Simulation summary

According to HSE06 ΔSCF on r2SCAN+rVV10 geometries, a surface Ga atom (bonded to 3 O, and to 2 F of the adsorbate; 0.1 Å above the adsorbate-free surface's top heavy atom) beside reacted MoF6 (split into F4Mo (on Ga and O) and 2 × F (on Ga)) on beta-Ga$_{2}$O$_{3}$ (010) (clean surface) (adsorbate coverage of 0.73 per nm²) (remark: its lab check passed, but had no case like this; the surface is metastable, as it has a lower form; its calibration, in a metal, may not carry over; other products may be lower) has a Ga 2p3/2 core-level binding energy (CLBE, from the surface's pre-adsorption vacuum level, aligned to one measured peak) of 1124.25 eV.
According to HSE06 ΔSCF on r2SCAN+rVV10 geometries, a surface Ga atom (bonded to 3 N, and to O of the adsorbate; level with the adsorbate-free surface's top heavy atom; one of 2 alike) beside reacted HCOOH (split into CHO2 (on Ga) and H (on N)) on clean GaN(10$\bar{1}$0) (adsorbate coverage of 1.01 per nm²) (remark: its lab check passed, but had no case like this; its calibration, in a metal, may not carry over; other products may be lower) has a Ga 2p3/2 core-level binding energy (CLBE, from the surface's pre-adsorption vacuum level, aligned to one measured peak) of 1121.79 eV.